DFT results

Within r²SCAN+U, trigonal RbNaMoF6 in P-31c, No. 163 is found to have a magnetisation of 0.14 T. PbFe3(CO3)4 in C2 was studied in r²SCAN+U, where its magnetisation equals 0.21 T. orthorhombic GdIr2B2 in Fddd, No. 70 was studied in DFT-r2SCAN, where its magnetisation equals 1.16 T and its spin polarisation at Fermi level equals 23 %. Within DFT-r2SCAN, rhombohedral Li3PuS3 in R-3, No. 148 is found to have a magnetisation of 0.41 T. Within DFT-r2SCAN, tetragonal Ti5Fe4Cu in P4/mmm, No. 123 is found to have a magnetisation of 0.032 T and a spin polarisation at Fermi level of -2 %. Within DFT-r2SCAN, tetragonal Fe4Pt5Cu in P4/mmm, No. 123 is found to have a magnetisation of 1.22 T and a spin polarisation at Fermi level of -51 %. trigonal Ti3VGa2 in P-3m1, No. 164 was studied in DFT-r2SCAN, where its magnetisation equals 0.069 T and its spin polarisation at Fermi level equals -30 %. Ba4Th3PuN8 in R-3m was studied in DFT-r2SCAN, where its magnetisation equals 0.15 T. triclinic Sr8Rh2Pd in P-1, No. 2 was studied in DFT-r2SCAN, where its magnetisation equals 0.021 T and its spin polarisation at Fermi level equals 4 %. Within DFT-r2SCAN, monoclinic NiRu2Rh2 in C2/c, No. 15 is found to have a magnetisation of 0.18 T and a spin polarisation at Fermi level of -7 %. Within r²SCAN+U, triclinic Mo17O47 in P1, No. 1 is found to have a magnetisation of 0.004 T and a spin polarisation at Fermi level of -1 %. cubic ScFe4Ru in F-43m, No. 216 was studied in DFT-r2SCAN, where its magnetisation equals 1.60 T and its spin polarisation at Fermi level equals 54 %.